Relaxed structures from a DFT study of atomic H adsorbed on Si-terminated TaSi2(10-12) precovered with 15.7 Si per nm²

They can include metastable forms and reference structures, such as a clean host or a free molecule. Learned potentials proposed many of the starting structures, and made any amorphous part.

A slab (HSi84Ta27), relaxed in rev-vdW-DF2 with the first 45 atoms held:
112
Lattice="14.3049 0 0 -4.6427 10.6756 0 0 0 25" pbc="T T F"
Si 10.787 1.638 6
Si 6.519 2.264 6.038
Si -0.298 5.197 6
Si 9.74 5.822 6.038
Si 2.923 8.755 6
Si -1.344 9.381 6.038
Si 13.721 0.529 6.488
Si 2.636 4.087 6.488
Si 5.857 7.646 6.488
Ta 8.317 0.564 6.88
Si 4.068 1.101 6.86
Ta 11.538 4.123 6.88
Si 7.289 4.66 6.86
Ta 0.454 7.681 6.88
Si 10.509 8.218 6.86
Ta 0.257 3.004 7.31
Ta 3.478 6.563 7.31
Ta 6.698 10.121 7.31
Ta 1.67 0.107 7.74
Ta 4.891 3.665 7.74
Ta 8.112 7.224 7.74
Si 9.069 3.049 7.759
Si -2.015 6.607 7.759
Si 1.205 10.166 7.759
Si 12.182 1.921 8.132
Si 1.098 5.48 8.132
Si 4.319 9.038 8.132
Si 6.761 2.045 8.581
Si 2.493 2.671 8.62
Si 9.981 5.604 8.581
Si 5.714 6.229 8.62
Si -1.103 9.162 8.581
Si 8.935 9.788 8.62
Si 9.695 0.936 9.069
Si -1.389 4.494 9.069
Si 1.831 8.053 9.069
Si 0.042 1.508 9.442
Si 3.263 5.067 9.442
Si 6.483 8.625 9.442
Ta 4.291 0.971 9.461
Ta 7.512 4.53 9.461
Ta 10.733 8.088 9.461
Ta 10.536 3.411 9.891
Ta -0.548 6.97 9.891
Ta 2.672 10.528 9.891
Ta 11.954 0.52 10.329
Si 5.037 3.451 10.318
Ta 0.872 4.074 10.34
Si 8.27 7.042 10.345
Ta 4.079 7.623 10.339
Si -2.846 10.574 10.296
Si 8.184 2.289 10.693
Si 11.397 5.878 10.668
Si 0.297 9.431 10.673
Si 2.752 2.466 11.171
Si 12.773 3.062 11.178
Si 5.906 5.972 11.195
Si 1.718 6.647 11.182
Si 9.155 9.522 11.207
Si 4.919 10.169 11.22
Si 5.724 1.304 11.593
Si 8.886 4.949 11.645
Si -2.189 8.431 11.65
Ta 6.738 8.481 12.001
Si 2.465 9.02 12.049
Ta 0.285 1.398 12.085
Si 10.387 1.909 12.066
Ta 3.473 4.942 12.144
Si -0.73 5.497 12.126
Ta 3.25 0.236 12.377
Ta 6.521 3.723 12.454
Ta 9.722 7.315 12.621
Ta 11.13 4.468 12.796
Si 12.13 0.222 12.926
Ta 7.937 0.917 12.925
Ta 0.067 8.069 12.854
Si 1.024 3.901 12.956
Si 4.456 7.543 12.976
Si 7.336 6.217 13.226
Si -3.654 9.746 13.154
Si 4.283 2.547 13.272
Si 8.895 3.293 13.467
Si -2.171 6.818 13.612
Si 1.682 6.299 13.718
Si 0.883 10.483 13.681
Si -1.158 3.279 13.903
Si 10.119 0.223 14.193
Si 1.83 1.49 14.311
Si 3.588 9.323 14.397
Si 7.554 8.428 14.523
Si 4.383 5.733 14.608
Si 13.8 0.659 14.681
Si 2.783 3.669 14.687
Si 6.329 2.159 14.861
Si 6.501 4.654 15.022
Si -1.412 10.276 14.98
Si 10.698 3.48 15.181
Si 10.439 5.88 15.155
Si 9.864 8.856 15.245
Si -0.939 7.969 15.396
Si 1.416 8.662 15.369
Si 8.736 1.922 15.493
Si 8.119 6.3 15.607
Si 5.581 9.092 15.894
Si 2.549 6.58 15.971
Si -0.699 4.242 16.129
Si 5.244 0.276 16.161
Si 12.488 2.105 16.182
Si 10.475 0.669 16.62
Si 1.616 4.524 16.565
Si -2.001 6.222 16.659
H 2.156 3.818 17.777

A slab (HSi84Ta27), relaxed in rev-vdW-DF2 with the first 45 atoms held:
112
Lattice="14.3049 0 0 -4.6427 10.6756 0 0 0 25" pbc="T T F"
Si 10.787 1.638 6
Si 6.519 2.264 6.038
Si -0.298 5.197 6
Si 9.74 5.822 6.038
Si 2.923 8.755 6
Si -1.344 9.381 6.038
Si 13.721 0.529 6.488
Si 2.636 4.087 6.488
Si 5.857 7.646 6.488
Ta 8.317 0.564 6.88
Si 4.068 1.101 6.86
Ta 11.538 4.123 6.88
Si 7.289 4.66 6.86
Ta 0.454 7.681 6.88
Si 10.509 8.218 6.86
Ta 0.257 3.004 7.31
Ta 3.478 6.563 7.31
Ta 6.698 10.121 7.31
Ta 1.67 0.107 7.74
Ta 4.891 3.665 7.74
Ta 8.112 7.224 7.74
Si 9.069 3.049 7.759
Si -2.015 6.607 7.759
Si 1.205 10.166 7.759
Si 12.182 1.921 8.132
Si 1.098 5.48 8.132
Si 4.319 9.038 8.132
Si 6.761 2.045 8.581
Si 2.493 2.671 8.62
Si 9.981 5.604 8.581
Si 5.714 6.229 8.62
Si -1.103 9.162 8.581
Si 8.935 9.788 8.62
Si 9.695 0.936 9.069
Si -1.389 4.494 9.069
Si 1.831 8.053 9.069
Si 0.042 1.508 9.442
Si 3.263 5.067 9.442
Si 6.483 8.625 9.442
Ta 4.291 0.971 9.461
Ta 7.512 4.53 9.461
Ta 10.733 8.088 9.461
Ta 10.536 3.411 9.891
Ta -0.548 6.97 9.891
Ta 2.672 10.528 9.891
Ta 11.954 0.52 10.329
Si 5.03 3.452 10.321
Ta 0.866 4.058 10.305
Si 8.268 7.043 10.345
Ta 4.077 7.628 10.341
Si -2.845 10.571 10.3
Si 8.185 2.293 10.688
Si 11.398 5.88 10.667
Si 0.294 9.425 10.684
Si 2.757 2.466 11.162
Si 12.772 3.058 11.178
Si 5.888 5.97 11.202
Si 1.716 6.647 11.195
Si 9.16 9.521 11.205
Si 4.919 10.177 11.222
Si 5.715 1.309 11.595
Si 8.885 4.955 11.641
Si -2.182 8.429 11.666
Ta 6.743 8.489 11.995
Ta 0.282 1.379 12.066
Si 10.382 1.916 12.063
Si -0.709 5.492 12.136
Si 2.467 9.023 12.058
Ta 3.44 4.938 12.163
Ta 3.25 0.243 12.39
Ta 6.522 3.728 12.448
Ta 9.72 7.319 12.618
Ta 11.129 4.479 12.794
Si 12.131 0.227 12.928
Ta 7.933 0.941 12.915
Si 1.026 3.813 12.884
Ta 0.084 8.051 12.881
Si 4.474 7.586 12.971
Si 7.323 6.22 13.218
Si -3.652 9.745 13.159
Si 4.293 2.562 13.278
Si 8.895 3.312 13.467
Si -2.178 6.826 13.63
Si 0.898 10.485 13.687
Si 1.493 6.121 13.756
Si -1.178 3.295 13.921
Si 10.123 0.281 14.201
Si 1.815 1.508 14.323
Si 3.605 9.374 14.381
Si 7.555 8.436 14.514
Si 4.292 5.837 14.647
Si 13.806 0.677 14.681
Si 2.777 3.687 14.671
Si 6.319 2.18 14.872
Si 6.411 4.689 14.998
Si -1.392 10.308 14.994
Si 10.38 5.912 15.142
Si 10.702 3.518 15.184
Si 9.861 8.852 15.242
Si 1.446 8.616 15.334
Si -0.977 7.994 15.411
Si 8.727 1.966 15.501
Si 8.054 6.296 15.611
Si 5.602 9.141 15.874
Si 1.387 5.046 15.991
Si 5.29 0.253 16.156
Si 12.504 2.128 16.196
Si -0.831 4.338 16.157
Si 2.793 6.848 16.293
Si 10.47 0.712 16.624
Si -2.123 6.313 16.7
H 3.431 7.208 17.607

A slab (HSi84Ta27), relaxed in rev-vdW-DF2 with the first 45 atoms held:
112
Lattice="14.3049 0 0 -4.6427 10.6756 0 0 0 25" pbc="T T F"
Si 10.787 1.638 6
Si 6.519 2.264 6.038
Si -0.298 5.197 6
Si 9.74 5.822 6.038
Si 2.923 8.755 6
Si -1.344 9.381 6.038
Si 13.721 0.529 6.488
Si 2.636 4.087 6.488
Si 5.857 7.646 6.488
Ta 8.317 0.564 6.88
Si 4.068 1.101 6.86
Ta 11.538 4.123 6.88
Si 7.289 4.66 6.86
Ta 0.454 7.681 6.88
Si 10.509 8.218 6.86
Ta 0.257 3.004 7.31
Ta 3.478 6.563 7.31
Ta 6.698 10.121 7.31
Ta 1.67 0.107 7.74
Ta 4.891 3.665 7.74
Ta 8.112 7.224 7.74
Si 9.069 3.049 7.759
Si -2.015 6.607 7.759
Si 1.205 10.166 7.759
Si 12.182 1.921 8.132
Si 1.098 5.48 8.132
Si 4.319 9.038 8.132
Si 6.761 2.045 8.581
Si 2.493 2.671 8.62
Si 9.981 5.604 8.581
Si 5.714 6.229 8.62
Si -1.103 9.162 8.581
Si 8.935 9.788 8.62
Si 9.695 0.936 9.069
Si -1.389 4.494 9.069
Si 1.831 8.053 9.069
Si 0.042 1.508 9.442
Si 3.263 5.067 9.442
Si 6.483 8.625 9.442
Ta 4.291 0.971 9.461
Ta 7.512 4.53 9.461
Ta 10.733 8.088 9.461
Ta 10.536 3.411 9.891
Ta -0.548 6.97 9.891
Ta 2.672 10.528 9.891
Ta 11.954 0.521 10.327
Si 5.03 3.452 10.321
Ta 0.864 4.058 10.317
Si 8.268 7.046 10.345
Ta 4.077 7.621 10.331
Si -2.848 10.579 10.299
Si 8.186 2.292 10.685
Si 11.401 5.874 10.666
Si 0.289 9.427 10.68
Si 2.759 2.469 11.166
Si 12.772 3.063 11.205
Si 5.896 5.974 11.208
Si 1.704 6.638 11.2
Si 9.16 9.531 11.212
Si 4.922 10.178 11.216
Si 5.706 1.311 11.604
Si 8.885 4.955 11.645
Si -2.183 8.457 11.654
Ta 0.301 1.376 12.036
Ta 6.744 8.497 12.005
Si 2.462 9.012 12.041
Si 10.392 1.916 12.07
Si -0.694 5.491 12.121
Ta 3.449 4.944 12.152
Ta 3.244 0.246 12.399
Ta 6.516 3.731 12.457
Ta 9.722 7.323 12.598
Ta 11.127 4.495 12.826
Si 12.143 0.251 12.926
Ta 7.931 0.937 12.91
Si 0.995 3.83 12.916
Ta 0.083 8.041 12.862
Si 4.478 7.575 12.955
Si 7.333 6.223 13.238
Si -3.668 9.749 13.169
Si 4.279 2.581 13.284
Si 8.891 3.299 13.464
Si -2.172 6.851 13.535
Si 0.88 10.475 13.701
Si 1.63 6.266 13.847
Si -1.165 3.443 14.028
Si 10.121 0.236 14.181
Si 1.781 1.534 14.307
Si 3.575 9.369 14.36
Si 7.495 8.401 14.549
Si 4.267 5.845 14.621
Si 13.776 0.75 14.669
Si 2.743 3.707 14.668
Si 6.312 2.177 14.872
Si 6.382 4.684 14.997
Si -1.408 10.371 15.023
Si 10.304 5.957 15.115
Si 10.63 3.553 15.212
Si 9.791 8.89 15.245
Si 1.442 8.619 15.344
Si -0.988 8.046 15.374
Si 8.699 1.931 15.488
Si 7.988 6.279 15.67
Si 5.515 9.089 15.895
Si 1.443 5.142 16.021
Si 5.289 0.275 16.169
Si 12.434 2.164 16.176
Si -0.75 4.33 16.282
Si 2.931 6.941 16.396
Si -2.105 6.294 16.514
Si 10.435 0.672 16.597
H -2.465 6.679 17.922
